DFT results

MACE-MPA-0+D3(BJ) (machine-learned potential) gives rhombohedral aluminum bismuth oxide AlBiO<sub>3</sub> in #148 ((0001) biaxial strain, ε = +2.4%) an E<sub>strain</sub> of 8.200 meV per atom and an average in-plane stress (tensile positive) of 4.098 GPa.

vdW-DF-cx predicts that MgZnO2 in P4/mmm (+3% biaxial strain in the (001) plane, other dimensions held) has an E<sub>strain</sub> of 19.67 meV per atom and an average in-plane stress (tensile positive) of 10.04 GPa.

PET-OMat-S (machine-learned potential) gives hexagonal ordered Hf<sub>0.5</sub>Zr<sub>0.5</sub>N in #187 (uniaxial [1-100] strain of +0.8%) an E<sub>strain</sub> of 0.883 meV per atom and a uniaxial stress σ (positive in tension) of 3.028 GPa.

Tersoff (force field) gives monoclinic ordered Ge<sub>0.375</sub>Si<sub>0.625</sub> in #6 (uniaxial [100] strain of -0.8%) an E<sub>strain</sub> of 0.636 meV per atom and a uniaxial stress σ (positive in tension) of -1.173 GPa.

LDA predicts that trigonal ordered Cs<sub>0.5</sub>Rb<sub>0.5</sub>Cl in #164 ((0001) biaxial strain, ε = +1%) has an E<sub>strain</sub> of 0.584 meV per atom and an average in-plane stress (tensile positive) of 0.266 GPa.

rev-vdW-DF2 gives monoclinic ordered GeS<sub>0.25</sub>Se<sub>0.5</sub>Te<sub>0.25</sub> in #6 (uniaxially strained by -3% along [010], zero transverse strain) an E<sub>strain</sub> of 6.401 meV per atom and a uniaxial stress σ (positive in tension) of -2.795 GPa.

GFN1-xTB (tight binding) predicts that rock-salt TiN ((111) biaxial strain, ε = +2.4%) has an E<sub>strain</sub> of 13.20 meV per atom and an average in-plane stress (tensile positive) of 8.625 GPa.

PET-OMAD-S (machine-learned potential) gives a freestanding sheet of ordered WS<sub>1.5</sub>Se<sub>0.5</sub> (uniaxial Δa/a<sub>0</sub> = +4%, with a the shortest lattice vector) an E<sub>strain</sub> of 18.04 meV per atom and a uniaxial stress (tension positive) of 4.842 N/m.